Computed values

HISS predicts that the (F_i + Al_Si) complex in 4H-SiC (P6_3mc, hexagonal) (on the hexagonal site of Si, net spin 1 μB at charge -1 and 0 μB at charge -2) (remark: one charge is never the lowest (negative U); the pair isn't bound at some charges; such values missed their lab check) has a structural relaxation energy of the q = -1 state from the atomic positions of the q = -2 state of 0.85 eV, a mean number of phonons emitted (Huang–Rhys factor) on relaxing in charge state -1 from the charge -2 geometry of 22, an effective vibrational energy ħΩ of the charge -1 state along the -1/-2 configuration coordinate of 37 meV, a structural relaxation energy of the q = -2 state from the atomic positions of the q = -1 state of 1.33 eV, a mean number of phonons emitted (Huang–Rhys factor) on relaxing in charge state -2 from the charge -1 geometry of 22 and an effective vibrational energy ħΩ of the charge -2 state along the -1/-2 configuration coordinate of 59 meV.
DFT (r2SCAN) gives interstitial Al in α-Al2O3 (R-3c) (net spin 0 μB at charge +1 and 1 μB at charge 0, in a metastable form at charge +1) (remark: a lower electronic state was found; from an extrapolated curve; such values missed their lab check) a structural relaxation energy of the q = 0 state from the atomic positions of the q = +1 state of 2.38 eV and a mean number of phonons emitted (Huang–Rhys factor) on relaxing in charge state 0 from the charge +1 geometry of 41.
HISS gives the (H_i + v_Hf) complex in monoclinic HfO2 (P2_1/c, monoclinic) (net spin 0 μB at charge +1 and 1 μB at charge 0, in a metastable form at charge 0) (remark: a lower electronic state was found; such values missed their lab check) a structural relaxation energy of the q = +1 state from the atomic positions of the q = 0 state of 2.79 eV and a structural relaxation energy of the q = 0 state from the atomic positions of the q = +1 state of 4.46 eV.